Calculated properties

rhombohedral Mn₃TiO₆ in R3
functional: r2SCAN+U
magnetic moment: 0.0 μB/atom